DFT results

According to r2SCAN+rVV10 with HSE06 band edges, K2MgH4 (001) deposited on V2MoO8 (100) has a valence offset (film less substrate) of 0.733 eV and a conduction offset (film less substrate) of 3.39 eV. At the r2SCAN+rVV10 with HSE06 band edges level, cubic GaN (110) deposited on B6As (10-11) shows a valence offset (film less substrate) of -0.425 eV and a conduction offset (film less substrate) of -0.812 eV. At the r2SCAN+rVV10 with HSE06 band edges level, Fm-3m Mg2Sn(110) on I4/mmm K2MgH4(001), fit 2 shows a valence offset (film less substrate) of 2.28 eV and a conduction offset (film less substrate) of -2.28 eV. According to r2SCAN+rVV10 with HSE06 band edges, Mg2NF (101) deposited on K2Te (110), lattice match 2 has a valence offset (film less substrate) of -0.0119 eV and a conduction offset (film less substrate) of 0.879 eV. At the r2SCAN+rVV10 with HSE06 band edges level, Au2O3 (100) deposited on SrNb2O6 (011), lattice match 2 shows a valence offset (film less substrate) of 0.469 eV and a conduction offset (film less substrate) of -1.54 eV. At the r2SCAN+rVV10 with HSE06 band edges level, Pa-3 PtP2(110) on I41/amd TiO2(112) shows a valence offset (film less substrate) of 2.66 eV and a conduction offset (film less substrate) of 0.829 eV. At the r2SCAN+rVV10 with HSE06 band edges level, Pnma Sb2S3(101) on I-42d CuGaS2(110) shows a valence offset (film less substrate) of -0.717 eV and a conduction offset (film less substrate) of -1.12 eV. At the r2SCAN+rVV10 with HSE06 band edges level, ZnSiO3 (100) deposited on HfS3 (001) shows a valence offset (film less substrate) of -0.186 eV and a conduction offset (film less substrate) of 3.43 eV. According to r2SCAN+rVV10 with HSE06 band edges, ZnP2 (001) deposited on LiC (011) has a valence offset (film less substrate) of 2.68 eV and a conduction offset (film less substrate) of 0.162 eV. According to r2SCAN+rVV10 with HSE06 band edges, Si (110) deposited on K3AuO (110) has a valence offset (film less substrate) of 0.462 eV and a conduction offset (film less substrate) of 0.171 eV. At the r2SCAN+rVV10 with HSE06 band edges level, InPS4 (100) deposited on monoclinic Al2O3 (100) shows a valence offset (film less substrate) of 0.294 eV and a conduction offset (film less substrate) of -2.88 eV. At the r2SCAN+rVV10 with HSE06 band edges level, NaMgF3 (010) deposited on P (010) shows a valence offset (film less substrate) of -5.08 eV and a conduction offset (film less substrate) of 4.13 eV. According to r2SCAN+rVV10 with HSE06 band edges, PbS (111) deposited on BaMg2Sb2 (0001) has a valence offset (film less substrate) of -0.0513 eV and a conduction offset (film less substrate) of -0.774 eV. According to r2SCAN+rVV10 with HSE06 band edges, CaMg2As2 (10-11) deposited on InP (100) has a valence offset (film less substrate) of 0.286 eV and a conduction offset (film less substrate) of 0.746 eV. At the r2SCAN+rVV10 with HSE06 band edges level, I-42d MgSiAs2(001) on Pm-3m BaSnO3(110), fit 4 shows a valence offset (film less substrate) of 2.59 eV and a conduction offset (film less substrate) of 1.76 eV. At the r2SCAN+rVV10 with HSE06 band edges level, Cs2TeBr6 (111) deposited on Ge (111) shows a valence offset (film less substrate) of -1.62 eV and a conduction offset (film less substrate) of 0.147 eV. According to r2SCAN+rVV10 with HSE06 band edges, P2/c ZnWO4(010) on P3121 AlAsO4(01-12) has a valence offset (film less substrate) of 0.211 eV and a conduction offset (film less substrate) of -1.67 eV. At the r2SCAN+rVV10 with HSE06 band edges level, MgAl2O4 (111) deposited on hexagonal MoS2 (0001) shows a valence offset (film less substrate) of -0.332 eV and a conduction offset (film less substrate) of 5.49 eV. At the r2SCAN+rVV10 with HSE06 band edges level, SrMg2As2 (10-11) deposited on BaO (100), lattice match 2 shows a valence offset (film less substrate) of 1.72 eV and a conduction offset (film less substrate) of 0.355 eV. At the r2SCAN+rVV10 with HSE06 band edges level, RbTbSe2 (10-11) deposited on CuAlSe2 (110) (remark: 4f levels left out) shows a valence offset (film less substrate) of 0.154 eV and a conduction offset (film less substrate) of 0.383 eV. At the r2SCAN+rVV10 with HSE06 band edges level, I4/mmm SrO2(001) on Fd-3m C(100), fit 2 shows a valence offset (film less substrate) of 1.12 eV and a conduction offset (film less substrate) of 0.519 eV. At the r2SCAN+rVV10 with HSE06 band edges level, RbYS2 (0001) deposited on Ge (100) shows a valence offset (film less substrate) of -0.552 eV and a conduction offset (film less substrate) of 2.00 eV. According to r2SCAN+rVV10 with HSE06 band edges, LiZnP (110) deposited on Si (110) has a valence offset (film less substrate) of -0.187 eV and a conduction offset (film less substrate) of 0.549 eV. According to r2SCAN+rVV10 with HSE06 band edges, Cu3NbS4 (100) deposited on Ba3W2O9 (11-23), lattice match 2 has a valence offset (film less substrate) of 2.48 eV and a conduction offset (film less substrate) of 0.134 eV.